Simulation summary

| Crystal | Case | Theory | Remark | Reorganisation energy λ for q = 0, starting at the q = -1 equilibrium geometry [eV] | Reorganisation energy λ for q = -1, starting at the q = 0 equilibrium geometry [eV] |
|---|---|---|---|---|---|
| baddeleyite-type HfO2 | Hg dopant on a Hf site (Hg(Hf)), μ_tot(q = 0) = 0 μB, μ_tot(q = -1) = 1 μB | HISS | a lower electronic state was found; such values missed their lab check | 2.41 | 4.56 |